DFT results

crystal; symmetry; case; theory; remark; result; experimental value
tetragonal SrTiO3; I4/mcm; Ce on Sr's site, in the growth that favours it most; r²SCAN with HSE06 band edges; "further charges may be stable; By its imaginary polar vibration the perfect crystal would distort at 0 K, and these numbers are for the undistorted form"; formation energy for EF in the middle of the band gap -2.04 eV; -
indium titanium oxide In2TiO5; Pnma, orthorhombic; antisite titanium on the indium sublattice, site 4c at 0.17 0.25 0.74; DD-RSH-CAM; further charges may be stable; "(0/+1) defect level above the top of the valence band 3.56 eV; (0/+1) defect level below the bottom of the conduction band 0.95 eV"; -
Ga5As3S3; Pmm2, orthorhombic; gallium vacancy, site 1a at 0 0 0, in the growth that favours it most; r²SCAN with HSE06 band edges; -; "E_form at the VBM (q = +1) 1.90 eV; E_form at the VBM (q = 0) 2.81 eV; E_form at the VBM (q = -2) 3.54 eV; E_form at the VBM (q = -3) 4.70 eV"; -
CuAl2-type Fe2B; -; Se as a dilute alloying solute; r²SCAN; "it replaces B; with a chemical potential of -0.73 eV for the replaced atom"; E_sol relative to the pure solute element 2.68 eV; -
CsHIF7; P-1, triclinic; neutral cesium vacancy, Cs-rich; r²SCAN; -; formation energy E_f 6.93 eV; -
LaSbO4; P21/c, monoclinic; antimony self-interstitial; r²SCAN with HSE06 band edges; further charges may be stable; "zero-phonon line (ZPL) for electron capture at q = +5 2.74 eV; Franck–Condon relaxation energy on electron trapping by the +5 charge state 1.19 eV; average phonon energy ⟨ħω⟩ for electron trapping at a defect of charge +5 45 meV; lower bound to the Huang-Rhys S factor for electron capture at a centre in charge state +5 26.5; classical barrier for nonradiative electron capture in the +5 charge state 0.51 eV; PL peak position for radiative electron capture by the +5 charge state 1.55 eV"; -
B2 RhGa(111) surface; Pm-3m, cubic; terminated by half a layer of Ga over Rh; r²SCAN; -; direction-averaged surface stress (tensile positive) 1.8 N/m; -
Ni0.667Mn2.333V2O8; Cmce, orthorhombic; random substitutional alloy; r²SCAN+U; -; "enthalpy of mixing 3.2 meV atom⁻¹; interaction parameter Ω 0.079 eV per shared site; mass per unit volume 4.37 g/cm3; relative volume of mixing ΔV_mix/V_Vegard -0.1 %"; -
wurtzite GaN; -; migration of the ruthenium interstitial, doubly positive; HSE06; "At the highest saddle the closed shell isn't the lowest electronic state; If the spin changes on the way, to 2 unpaired electrons, the barrier in r2SCAN could be as low as 2.25 eV; If the spin changes on the way, to 2 unpaired electrons, the barrier in HSE06 could be as low as 2.46 eV"; migration energy barrier Em parallel to the (0 0 1) plane 2.81 eV; -
Sr2TiO3F2; P4/nmm, tetragonal; antisite fluorine on the oxygen sublattice, site 4f at 0.75 0.25 0.29; r²SCAN with HSE06 band edges; further charges may be stable; "(0/+1) defect level above the top of the valence band 3.26 eV; (0/+1) defect level below the bottom of the conduction band 0.70 eV"; -
Ag2ZnSiS4; Pmn21, orthorhombic; substitutional fluorine impurity at the sulfur site, site 2a at 0 0.39 0.85, in the growth that favours it most; r²SCAN with HSE06 band edges; -; "E_form at the VBM (q = +1) 0.00 eV; E_form at the VBM (q = -1) 3.76 eV"; -
Pt-Au-Zn compound Pt2AuZn4; Cmmm, orthorhombic; (110) surface, terminated by half a layer of Zn over Zn and Pt; r²SCAN; -; direction-averaged surface stress (tensile positive) 1.8 N/m; -
monoclinic Ga2O3; -; defect pair of a substitutional carbon impurity at the oxygen site and a substitutional germanium impurity at the gallium site; r²SCAN; -; "lowest total energy found for defects 3.4 Å apart minus that of the nearest pair in the -1 charge state 0.88 eV; lowest total energy found for defects 3.57 Å apart minus that of the nearest pair in the -1 charge state 0.98 eV; lowest total energy found for defects 4.23 Å apart minus that of the nearest pair in the -1 charge state 0.89 eV; lowest total energy found for defects 4.34 Å apart minus that of the nearest pair in the -1 charge state 0.85 eV; lowest total energy found for defects 4.41 Å apart minus that of the nearest pair in the -1 charge state 1.03 eV"; -
Ag2MnP2S6; C2/c, monoclinic; -; r²SCAN+rVV10; -; "interlayer d-spacing of the bulk 6.56 Å; shortest interlayer contact 3.33 Å"; -
4H-SiC; -; substitutional vanadium impurity at the silicon site, site 2a at 0 0 0; r²SCAN with HSE06 band edges; -; "(0/+1) defect level above the top of the valence band 1.48 eV; (0/+1) defect level below the bottom of the conduction band 1.66 eV; (-1/0) defect level above the top of the valence band 2.23 eV; (-1/0) defect level below the bottom of the conduction band 0.91 eV"; SiC (4H, P63mc): defect level above the valence band 1.4 eV (for V, donor), defect level below the conduction band 1.73 eV (single crystal, for V, donor, V4+/V5+, optical threshold peak, n-type sample, optical admittance spectroscopy), defect level below the conduction band 0.97 eV (for V, acceptor, V4+/V3+, radiotracer DLTS)
γ′-Ni3Al; Pm-3m; Al and Ni on each other's sites, charge: 0; r²SCAN; -; energy required to interchange two atoms on nearby lattice sites 1.09 eV; -